First-principles data

Crystal, Case, Functional, Remark, "Adsorption energy of the intact molecule, negative when bound [eV]"
Ru(0001) (clean surface), "H2 adsorbed on a full inhibitor layer of trimethoxy(propyl)silane (bound by Si(nPr)(OMe)3 → SiC6H15O3* + ½ H2; 1.9 per nm²), surface cell area 1.57 nm²", RPBE//r²SCAN+rVV10, r2SCAN+rVV10 missed its lab check on layers' densities and losses; the adsorbed molecule has a nearly broken bond; the reference surface relaxed to a lower form, 0.12
amorphous SiO2 with 4.1 OH per nm², "(1,3-cyclohexadiene)(p-cymene)ruthenium adsorbed, 1.45 nm² cell", r²SCAN+rVV10, not checked against measurements; one patch of a glass that a learned potential made; the slab has a lower form, -1.28
a-Si₃N₄ slab terminated by NH₂ (4.3 nm⁻²) and NH (4.3 nm⁻²), "Mo(C6H6)2 adsorbed on a full inhibitor layer of acetic acid (bound by AcOH + NH2* → C2H3O2* + NH3; 4.3 per nm²), surface cell area 1.16 nm²", rev-vdW-DF2//r²SCAN+rVV10, not checked against measurements; a structure isn't fully relaxed; one patch of a glass that a learned potential made; the slab has a lower form, -0.63
a-Al₂O₃ with an OH site density of 7.2 sites/nm², "Mo(CO)6 adsorbed on a full inhibitor layer of acetylacetone (enol) (bound by Hacac + OH* → C5H7O2* + H2O; 3.6 per nm²), less one molecule per cell,, surface cell area 1.11 nm²", HSE06-D3(BJ)//r²SCAN+rVV10, not checked against measurements; one patch of a glass that a learned potential made; the slab has a lower form, -0.53
bare W(110), "bis(cyclopentadienyl)dimethylhafnium adsorbed on a full inhibitor layer of 3-hexyne (bound by hexyne → C6H9* + ½ H2; 3.4 per nm²), 1.48 nm² cell", r²SCAN+rVV10, not checked against measurements, -0.63
bare TiN(100), "bis(ethylbenzene)molybdenum adsorbed on a full inhibitor layer of aniline (bound by aniline → C6H6N* + ½ H2; 4.5 per nm²), 1.78 nm² cell", rev-vdW-DF2//r²SCAN+rVV10, not checked against measurements; a structure isn't fully relaxed, -0.64
a-HfO₂ with an OH site density of 6.7 sites/nm², "tetrakis(dimethylamido)hafnium adsorbed on a full inhibitor layer of butylphosphonic acid (bound by BuPO3H2 + OH* → PC4H10O3* + H2O; 3.3 per nm²), less one molecule per cell,, surface cell area 1.19 nm²", rev-vdW-DF2//r²SCAN+rVV10, not checked against measurements; one patch of a glass that a learned potential made, -0.86